Calculated properties

## amorphous InGaZnO4 of low density (5.53 g/cm³), O atom (bonded to 1 In and 2 Zn; 3.63 Å from the defect) at interstitial H (charge +1; as a hydroxyl; nearest metals In at 2.6 Å, Zn at 2.7 Å, In at 2.8 Å, Ga at 3.0 Å and In at 3.1 Å)
DFT-r2SCAN results
remark: such values missed their lab check; a learned potential made the glass; the sign means little, as η is near 1
NQCC C_Q for ¹⁷O: -5.11 MHz
quadrupole asymmetry parameter η: 0.96